Computed values

According to r²SCAN on r²SCAN+rVV10 geometries, a surface As atom (bonded to 3 Ga, and to Hf of the adsorbate; 0.3 Å below the adsorbate-free surface's top heavy atom) beside the adsorbed product of the step HfCl4 → HfCl3* + Cl* on bare GaAs(110) (coverage 0.74 per nm²) (remark: the product may have lower forms) has a Bader charge of As (ground state) of -0.95 e and a Bader charge of As (with the core hole, counting its charge) of -0.91 e.